DFT results

r2SCAN meta-GGA gives La3Ag2Sn in Cmmm, No. 65 an E_f of -0.5 eV atom⁻¹. r2SCAN meta-GGA gives Th6Cd7 in Pbam, No. 55 a DOS(EF) of 0.71 per eV per atom. r2SCAN meta-GGA gives Sc5NiRu4 in P4/mmm, No. 123 a zz component of the Ni electric-field-gradient tensor in its principal axis system of -1.80 ×10²¹ V/m², an asymmetry parameter of the electric field gradient at Ni of 0.00, a magnitude of the Ni quadrupole coupling constant of 7.05 MHz and a highest pure quadrupole resonance frequency of nickel of 3.53 MHz. r2SCAN meta-GGA predicts that Mg2(SeO3)F2 in Pnma has a zz component of the Mg electric-field-gradient tensor in its principal axis system of 0.23 ×10²¹ V/m², an asymmetry parameter of the electric field gradient at Mg of 0.22, a magnitude of the Mg quadrupole coupling constant of 1.09 MHz, a highest pure quadrupole resonance frequency of magnesium of 0.324 MHz, a zz component of the Se electric-field-gradient tensor in its principal axis system of -37.9 ×10²¹ V/m² and an asymmetry parameter of the electric field gradient at Se of 0.00. r2SCAN+U gives LaBi3Ni4O12 in P1 a band-gap shift per unit pressure of -10.9 meV/GPa, a calculated band gap volume deformation potential of 1.41 eV, a calculated direct-gap volume deformation potential aV of 1.02 eV, a volume scaling exponent of the magnetic moment of 0.12 and a bulk modulus under hydrostatic loading of 129 GPa. r2SCAN+rVV10 shifted to the HSE06 gap gives Na2HfTe3 in C2/m, No. 12 a static index of refraction (electronic only) of 2.87, an electronic dielectric constant of 8.26, a n at 589 nm of 4.25, a zero-frequency electronic birefringence Δn(0) of 0.260, a birefringence (λ = 589 nm) of 1.065 and a photon energy hν at the 1 per micron onset of direct absorption of 1.96 eV. r2SCAN meta-GGA predicts that Ta4VB6 in Cmmm has a modulus of elasticity in shear of 224 GPa, an E-modulus of 538 GPa, a Poisson ratio of 0.20, a theoretical density of 12.3 g/cc, a bulk modulus under hydrostatic loading of 297 GPa and a universal anisotropic index of 0.08. r2SCAN meta-GGA gives Ti2Fe2CoIrGa2 in P-4m2, No. 115 a Ti 3d orbital occupancy per atom of 2.9, an occupied Ti 3d band center relative to the Fermi level of -2.75 eV, a Fe 3d orbital occupancy per atom of 7.0, an occupied Fe 3d band center relative to the Fermi level of -1.75 eV, a Co 3d orbital occupancy per atom of 7.9 and an occupied Co 3d band center relative to the Fermi level of -2.29 eV.